Within CCSD(T)//ωB97X-D3(BJ), gaseous InMe(AsH3) (name: (arsine)(methyl)indium) (remark: not checked against measurements; more diffuse functions might bind the anion more) is found to have an adiabatic electron affinity (AEA) of 0.13 eV and a vertical photodetachment energy of the anion of 0.24 eV.
Within r2SCAN+rVV10, polar orthorhombic (Pca21) ZrO2 with B on 6.25% of the cation sites and compensating vacancies on 1.56% of the O sites (stress-free, one quasi-random Zr30B2O63 cell) (remark: not checked against measurements) is found to have a cell parameter a of 5.266 angstrom, a cell length b of 5.046 angstrom and a c lattice parameter of 5.088 angstrom.
the reaction Ti(HI)NI2* → TiNI2* + HI* on N/Ti-terminated TiN(100) was studied in harmonic transition-state theory on r2SCAN+rVV10//rev-vdW-DF2 (remark: the same calculation in rev-vdW-DF2 missed its lab check on barriers), where its common logarithm of the rate constant of the back reaction in s⁻¹ per site, at 300 °C and unit coverages equals 11.0.
Within RPBE on rescaled r2SCAN geometries, a free-standing (001) nanofilm (thickness 0.59 nm) of As1 Nb1 (#109) (4 atomic layers, unlike faces with the top one Nb-terminated, with 8.3 N atoms/nm² adsorbed in an ordered layer on the top face) (remark: not checked against measurements) is found to have a surface binding energy per adsorbed N atom with respect to ½ N2 (negative if favourable, not ZPE-corrected) of -0.43 eV.
Sn(NMe2)4 adsorbed on Si0.5Ge0.5(100), with OH on each dimer's Si and H on its Ge, on alternate sides of the row (coverage 0.82 per nm², intact) was studied in r2SCAN+rVV10 (remark: one random arrangement of the alloy; at best metastable, as a reacted form is lower in r2SCAN+rVV10), where its deformation energy of the surface equals 0.23 eV, its adsorbate contribution to the deformation energy equals 0.29 eV, its interaction energy of the strained adsorbate and surface in the distortion/interaction analysis equals -1.70 eV and its Ec^nl contribution to E_ads equals -0.62 eV.
A substitutional Au dopant neighboring a substitutional C dopant in diamond cubic Si (net spin 0 μB at charge +1 and 1 μB at charge 0) was studied in DFT-r2SCAN (remark: such energies were too low in their lab check), where its Eem^vert (e⁻ capture, initial q = +1) equals 0.61 eV, its vertical electron photoionization energy of the defect in charge state 0 equals 0.73 eV and its vertical photoionisation energy for hole release from charge state +1 equals 0.16 eV.
Within r2SCAN with HSE06 band edges, interstitial Ru in CaF2 (Fm-3m) (with the pure elements as reservoirs) (remark: a lower state may be missing; not checked against measurements) is found to have a defect formation energy E^f for a mid-gap Fermi level of 5.24 eV and a defect charge state q (EF at midgap) of 1 e.
Within DFT-r2SCAN, titanium at the coincidence-site-lattice interface between aluminum (111) and titanium-terminated TiN(111) (one solute atom per 0.90 nm², matched at 13:12 surface cells, rotated by 16.1°, TiN strained by -1.7% and -1.7%) (remark: not checked against measurements; an idealized interface, with no sites tried inside the TiN; may depend on the cell's size; the fracture surfaces are metastable; the conductor would break within itself first) is found to have a free-surface segregation energy of a solute from a substitutional site in bulk Al to the Al fracture surface (negative if bound) of -0.06 eV.